Simulation summary

Task: estimate the r2SCAN+rVV10 result for the CaSc2O4(100)/hexagonal MoTe2(0001) interface.
Answer: work of separation 0.37 J/m², shortest distance across 3.16 Å and interface dipole -0.18 eV

Q: What does r2SCAN+rVV10 give for the YCu5(11-21)/TaB2(10-11) interface?
A: The work of separation is 3.20 J/m², the shortest distance across is 2.05 Å and the contact potential is -0.40 eV.

Q: What does r2SCAN+rVV10 give for the CoSi(100)/RhSi(100) interface?
A: The work of separation is 2.90 J/m², the shortest distance across is 2.19 Å and the contact potential is 0.05 eV.

Task: estimate the r2SCAN with HSE06 band edges result for crystalline Ti3TaN4 on top of a-Al2O3 (remark: a learned potential made the glass; doubtful).
Answer: hole barrier 4.939 eV

Q: What does r2SCAN with HSE06 band edges give for LuW on top of a-SiO2 (remark: a learned potential made the glass; doubtful)?
A: The hole barrier is 5.897 eV.

Task: estimate the r2SCAN+rVV10 result for the Ta(110)/AlGaAs2(100) [zincblende (110)] interface (remark: this method failed a lab check: work of separation).
Answer: work of separation 2.73 J/m²

Q: What does r2SCAN+rVV10 with HSE06 band edges give for AlAs(110)/CuInS2(110) (remark: this method missed its lab check)?
A: The conduction offset (film less substrate) is 1.00 eV.

Q: What does dielectric-dependent PBE0 give for amorphous SiO2 on Ga2AsP (remark: a learned potential made the glass; this method failed its lab check)?
A: The computed insulator gap is 9.830 eV.

Q: What does r2SCAN give for the ZnO(000-1)/La2Ni3 interface?
A: The interface energy is -4.62 J/m².

Q: What does r2SCAN+rVV10 give for Pt(111) on CdF2(111) (remark: this method failed a lab check: a work of adhesion's change between two substrates)?
A: The work of separation is 0.72 J/m², the work of adhesion (at most twice the metal's surface energy) is 0.72 J/m² and the contact angle is 131 degrees.

Q: What does r2SCAN give for Te in place of Si at the interface of NiSi2(110) on Si(110) (1.59×10¹⁴ per cm²) (remark: an idealized interface; this method failed its lab check)?
A: The energy relative to the main interface site (in place of Si, in the interior of Si) is 1.14 eV, the energy relative to the main interface site (in place of Si, in the fifth atomic layer of Si) is 1.04 eV, the energy relative to the main interface site (in place of Si, in the third atomic layer of Si) is 0.84 eV, the energy relative to the main interface site (in place of Si, in the second atomic layer of Si) is 0.15 eV, the energy relative to the main interface site (in place of Si, in the first atomic layer of Si) is 0.00 eV and the energy relative to the main interface site (in place of Si, in the first atomic layer of NiSi2) is 0.15 eV.

Task: estimate the r2SCAN+rVV10 result for the NbGa3(112)/Ta(100) interface.
Answer: work of separation 3.59 J/m², shortest distance across 2.65 Å and contact potential 0.49 eV

Q: What does r2SCAN give for the Ge(001)/Ti2Ga interface?
A: The interface energy is 0.39 J/m².

Q: What does r2SCAN+rVV10 give for the ZnV2O6(001)/ZnSiN2(100) interface?
A: The work of separation is 1.78 J/m², the shortest distance across is 1.65 Å and the interface dipole is -0.39 eV.

Task: estimate the r2SCAN+rVV10 result for the LaZn5(0001)/Ta(110) interface.
Answer: work of separation 3.80 J/m², shortest distance across 2.60 Å and contact potential -0.30 eV

Q: What does r2SCAN+rVV10 give for the Pd16S7(110)/GaSb(110) interface (remark: this method failed a lab check: work of separation)?
A: The work of separation is 2.06 J/m².

Task: estimate the r2SCAN with HSE06 band edges result for the InGaP2(001)/Sc2Pt interface (remark: this method failed its lab check).
Answer: electron barrier 0.45 eV and hole barrier 1.29 eV

Q: What does r2SCAN+rVV10 give for Pt(001) on rutile-type SiO2(100) (remark: this method failed a lab check: a work of adhesion's change between two substrates)?
A: The work of separation is 0.44 J/m², the work of adhesion (at most twice the metal's surface energy) is 0.44 J/m² and the contact angle is 146 degrees.

Q: What does r2SCAN give for the Si(110)/Lu3Si5 interface, with interfacial Pt?
A: The interface energy is 0.04 J/m².

Q: What does r2SCAN give for amorphous Hf0.8Sn0.2O2 on 4H-SiC (remark: a learned potential made the glass)?
A: The insulator density is 8.235 g/cm³ and the insulator's optical permittivity is 3.990.

Q: What does a dielectric-dependent hybrid+SOC give for the interface of Ca0.5Sr0.5SnO3 with SrSn0.25Zr0.75O3, strained to SrSn0.25Zr0.75O3 (001)?
A: The hole barrier from the first layer into the second is -0.111 eV, the computed first layer's gap is 4.234 eV and the computed second layer's gap is 6.239 eV.

Q: What does r2SCAN with hybrid band edges give for the a-Nd0.6Si0.4O1.7/4H-SiC heterojunction (remark: a learned potential made the glass; 4f levels left out)?
A: The hole barrier is 1.936 eV.

Task: estimate the r2SCAN with HSE06 band edges result for GaW on top of a-Al2O3 (remark: a learned potential made the glass; doubtful).
Answer: hole barrier 4.254 eV

Q: What does r2SCAN with hybrid band edges give for the a-Be2Ga2O5/4H-SiC heterojunction (remark: a learned potential made the glass; this method failed a lab check: barrier for electrons)?
A: The electron barrier is -0.051 eV.